Calculated properties

| formula | space group | functional | shear modulus [GPa] | Young's modulus [GPa] |
|---|---|---|---|---|
| orthorhombic Hf1 Mg1 O7 Si2 | Imma | r²SCAN | 160 | 399 |
| Fe2Ni2S | I4/m | r²SCAN | 26 | 72 |
| monoclinic Ge3 Ni5 | C2/c | r²SCAN | 65 | 173 |
| FeAsO4 | P-1 | r2SCAN+U | 29 | 68 |